DFT results

| compound | symmetry | functional | remark | result |
|---|---|---|---|---|
| AlAu$_2$InTe$_4$ | I-4, tetragonal | r²SCAN+rVV10 | - | bulk modulus K 55 GPa |
| Tl3Mg2PaSe6 | C2/m | r²SCAN+rVV10 shifted to the HSE06 gap | - | long-wavelength index of refraction 2.80; ion-clamped dielectric constant 7.82; index of refraction n for 589 nm light 3.11; birefringence Δn at long wavelengths 0.190; birefringence at 589 nm 0.252; photon energy hν at the 1 per micron onset of direct absorption 2.60 eV |
| CoK$_2$O$_4$Si | Pca2$_1$, orthorhombic | r²SCAN+U | - | electron effective mass 0.60 m_e |
| RbC2N7O6 | P-1 | r2SCAN | - | closest N–O contact distance 1.21 Å; nearest-neighbour N–N distance 1.32 Å; closest C–N contact distance 1.34 Å; nearest-neighbour C–C distance 1.46 Å; closest Rb–N contact distance 3.00 Å |
| Au$_2$GaSc$_4$Zn | R-3m, rhombohedral | r2SCAN | - | Bader volume averaged over Sc sites 11.5 Å³; Bader volume averaged over Au sites 30.0 Å³; Bader volume averaged over Zn sites 21.4 Å³; Bader volume averaged over Ga sites 25.3 Å³ |
| Ba2La3Si3O12F | P63/m | r²SCAN + SOC | - | energy separation of the spin-split valence bands 0.00 meV; linear-in-k valence-band spin-splitting parameter 0.00 eV Å; SOC-induced conduction-band spin splitting 0.00 meV; conduction-band spin-splitting coefficient α 0.00 eV Å |
| CoGeRhTi | F-43m, cubic | r2SCAN | metallic, and in good metals electrons carry most of the heat | B/G ratio 2.82; longitudinal elastic wave velocity (v$_l$) 5.82 km/s; transverse sound velocity 2.85 km/s; Debye sound velocity v$_D$ 3.20 km/s; T$_{Debye}$ 401 K; minimum phonon thermal conductivity 1.1 W m⁻¹ K⁻¹ |
| Bi$_5$O$_9$Sr | P1, triclinic | r²SCAN+rVV10 | - | V$_{zz}$(Sr) 4.87 ×10²¹ V/m²; Sr-site field-gradient asymmetry parameter 0.54; size of the Sr NMR quadrupolar coupling C$_Q$ 35.9 MHz; highest pure quadrupole resonance frequency of strontium 5.84 MHz |
| HO$_5$PPt | P-1, triclinic | r2SCAN | - | O 2p electron count per atom (filled states) 4.9; VBM-referenced center of mass of the occupied O 2p partial DOS -4.05 eV |
| Ag$_8$Ca$_3$Pd | R3m, rhombohedral | r2SCAN | - | CIE 1976 lightness 86; CIE 1976 a* coordinate 1; yellowness (b*) 6; chroma (C*$_{ab}$) 6 |
| CuF$_8$Zn$_2$ | C2/m, monoclinic | HSE06 | - | calculated energy band gap 0.00 eV |
| Fe$_3$O$_{12}$Te$_4$ | P2$_1$/c, monoclinic | r²SCAN+U | - | net spin moment 0.00 μ_B/atom |
| Y4Cu3In | R-3m | r2SCAN | - | interband ε$_2$ at 0.5 eV 72; interband ε$_2$ at 0.75 eV 36; interband ε$_2$ at 1 eV 20; interband ε$_2$ at 1.25 eV 15; interband ε$_2$ at 1.5 eV 12; interband ε$_2$ at 2 eV 11 |
| Cs3Sb2Br9 | P-3m1 | r²SCAN+rVV10 | - | electron eff. mass (ab plane) 0.44 m_e; electron effective mass along [001] 0.43 m_e |
| AuCu$_2$Zn$_2$ | P4/mbm, tetragonal | r2SCAN | - | average partial charge on copper by Bader partitioning -0.12 e; average partial charge on gold by Bader partitioning -0.45 e; average partial charge on zinc by Bader partitioning 0.35 e |
| C20H22F4O6S2 | C2 | r²SCAN+rVV10 | - | elastic stiffness constant C$_{44}$ 5.5 GPa; elastic stiffness constant C$_{55}$ 4.6 GPa; elastic stiffness constant C$_{66}$ 4.1 GPa; elastic stiffness constant C$_{15}$ 4.8 GPa; elastic stiffness constant C$_{25}$ 0.2 GPa; elastic stiffness constant C$_{35}$ 2.1 GPa |
| Bi2TeSeBr2 | P3m1 | HSE06 | - | calculated lowest direct bandgap 1.60 eV; calculated E$_g$ (with SOC) 0.57 eV; calculated direct band gap with SOC 0.58 eV |
| Ac$_2$LiS$_6$Ta | R-3, rhombohedral | r2SCAN | - | energy separation between the two highest valence bands 0.52 eV |
| Ba$_2$Ga$_3$MgPt$_4$ | P-4m2, tetragonal | r2SCAN | - | bulk modulus K 86 GPa |
| BiCaCuS$_3$ | P2$_1$/m, monoclinic | r²SCAN shifted to the HSE06 gap + SOC | - | refractive index at 589 nm in a direction 10° from the a axis 3.28; n (E ∥ b, λ = 589 nm) 3.35; principal refractive index at 589 nm (axis inclined 22° to c) 3.63 |
| Al$_2$AuCu | Pmm2, orthorhombic | r2SCAN | - | unscreened Drude plasma frequency ħω_p 6.38 eV; lowest principal unscreened plasma frequency 5.93 eV; energy of the lowest plasmon mode 16.47 eV; plasmonic quality factor −ε$_1$/ε$_2$ at 633 nm 0.60; fraction of incident sunlight absorbed by an opaque specimen 28 %; luminous transmittance T$_{lum}$ for a 10 nm thin film 16 % |
| C$_9$H$_6$CoN$_8$O$_2$ | C2, monoclinic | r²SCAN+rVV10 shifted to the HSE06 gap | - | photon energy hν at the 1 per micron onset of direct absorption 3.37 eV; calculated absorption onset energy minus bandgap 0.06 eV; photon energy hν at the 10 per micron onset of direct absorption 3.95 eV; direct absorption coefficient at 589 nm 0.00 per μm; maximum theoretical PV efficiency for a 0.5-micrometer-thick absorber (direct absorption only) 0.9 % |
| Rb3LiCd2H8 | P-3m1, No. 164 | r2SCAN | - | electron effective mass 0.55 m_e |
| PdPt$_3$W$_2$ | Pmm2, orthorhombic | r2SCAN | - | elastic stiffness constant C$_{11}$ 514 GPa; elastic stiffness constant C$_{12}$ 245 GPa; elastic stiffness constant C$_{13}$ 139 GPa; elastic stiffness constant C$_{22}$ 443 GPa; elastic stiffness constant C$_{23}$ 235 GPa; elastic stiffness constant C$_{33}$ 529 GPa |